1. Fe2RuPt9 in P4/mmm: r2SCAN calculated bandgap 0.00 eV